Calculated properties

- tetragonal KSrIr3Si3 in P4/nmm, no. 129, (001) facet: r2SCAN+rVV10 work function 2.2 eV
- monoclinic NaSr3AlAs2Se2 in P2/m, no. 10, neutral missing Se atom (v_Se), selenium-rich environment: r2SCAN+rVV10 formation energy E_f 5.2 eV
- trigonal Li2TiN2 in P-3m1, no. 164: r2SCAN+D4 incompressibility 142 GPa
- B20 CoSi in P213, no. 198: r2SCAN+rVV10 crystal density 6.90 g/cm^3, energy above the lowest-energy combination of other phases -111 meV atom⁻¹, crystal binding energy relative to isolated atoms 5.41 eV atom⁻¹, density of states at the Fermi level 0.14 per eV per atom [measured: density 6.582 g/cm³ (X-ray)]
- tapiolite FeTa2O6: r2SCAN+U OER overpotential 0.51 V, free energy change from *OH to *O 1.61 eV, ΔG_OH* 0.05 eV, absolute deviation of ΔG_O − ΔG_OH from 1.6 eV 0.01 eV
- cubic Zr3Au4Sn4 in P-43m, no. 215: DFT-r2SCAN calculated band gap 0.5 eV
- orthorhombic Li3Mg2NbO6 in Fddd, no. 70: DFT-HSE06 calculated band gap 5.4 eV
- LuP2O2N3 in P21/c: DFT-HSE06 calculated band gap 5.3 eV
- monoclinic Ru3OsGeSi3 in P21, no. 4: DFT-r2SCAN modulus of rigidity 103 GPa, modulus of elasticity in tension 267 GPa
- spinel MnCr2O4: r2SCAN+U formation energy per atom -2.3 eV atom⁻¹
- trigonal B14As3P11 in P3m1, no. 156: HSE06 with spin-orbit coupling HSE06 direct–fundamental gap difference including SOC 1.70 eV, HSE06 energy gap without minus with spin-orbit interaction 0.07 eV
- monoclinic Na2NiGa6Al20O41 in C2/m, no. 12, interstitial He (He_i): DFT-r2SCAN binding energy Eb of one inserted He atom -0.27 eV, V(host + one He atom) − V(host) -3.5 Å³
- orthorhombic MgSiN2 in Pna21: DFT-HSE06 HSE06 minimum same-k energy spacing from the lowest conduction band to the next near the conduction band minimum (up to 5 eV) 1.07 eV
- orthorhombic Sr2Si5N8 in Pmn21, no. 31: DFT-r2SCAN formation energy per atom -1.4 eV atom⁻¹
- orthorhombic Bi4O4Se3 in Amm2, no. 38: r2SCAN+rVV10 cell volume per atom 20 A^3/atom
- tetragonal HgBe3Te4 in P-4m2, no. 115: DFT-HSE06 calculated band gap 1.6 eV